formula  case  method  remark  core-level Hf 4f7/2 binding energy (from the vacuum level of the adsorbate-free surface, calibrated to one measured line) [eV]
F-terminated amorphous HfO2 (6.7 F nm⁻²)  surface Hf atom (bonded to 5 O and F, and to Cl of the adsorbate; 3.2 Å below the adsorbate-free surface's top heavy atom) beside reacted MoO2Cl2 (split into ClMoO2 (on Hf and O) and Cl (on Hf)), coverage 0.84 × 10¹⁴ cm⁻²  r2SCAN ΔSCF on r2SCAN+rVV10 geometries  its lab check passed, but had no case like this; one small patch, and a learned potential made the glass; the surface is metastable, as it has a lower form; its calibration, in a metal, may not carry over; other products may be lower; less sure for a transition metal in a compound  22.15